Q: What does DFT-r2SCAN give for monoclinic Rh2ScNa3O6 (C2/m, #12)?
A: The electron effective mass is 1.90 electron masses.

Q: What does DFT-r2SCAN give for cubic AuYBa2O6 (Fm-3m, #225)?
A: The electron effective mass is 0.56 electron masses.

Task: estimate the r2SCAN+rVV10 result for tetragonal AlGaMgTe4 (I-4, #82).
Answer: electron effective mass 0.38 electron masses

Task: estimate the DFT-r2SCAN result for orthorhombic MgH2F4 (Fddd, #70).
Answer: electron effective mass 0.53 electron masses